Computed values

monoclinic Al2GaInN4 (space group #6) by optB88-vdW => theoretical direct gap E<sub>g</sub>,dir 1.694 eV
Li<sub>4</sub>PCl (space group R-3m, no. 166) by HSE06@PBE => theoretical direct gap E<sub>g</sub>,dir 1.494 eV
CaInNH2 (space group P-6m2) by PBE0 => theoretical direct gap E<sub>g</sub>,dir 2.248 eV
GeCSe<sub>4</sub> (space group Cc, no. 9), [100], [010] shear strain component = +2.25% by HSE06@PBE => theoretical direct gap E<sub>g</sub>,dir 1.993 eV
HfWO<sub>5</sub> (space group Pmn2<sub>1</sub>, no. 31), under 10 GPa by RPBE => theoretical direct gap E<sub>g</sub>,dir 0.855 eV
K<sub>4</sub>ZnP<sub>2</sub> (space group R-3m, no. 166), +1% biaxial strain in (0001), no Poisson relaxation by HSE06@PBE => theoretical direct gap E<sub>g</sub>,dir 1.589 eV
RuO<sub>4</sub> (space group C2/c, no. 15), under 2 GPa by rev-vdW-DF2 => theoretical direct gap E<sub>g</sub>,dir 2.290 eV
ScTaCl8 (space group P2), +2.25% shear strain between [010] and [100] by GLLB-SC => theoretical direct gap E<sub>g</sub>,dir 3.896 eV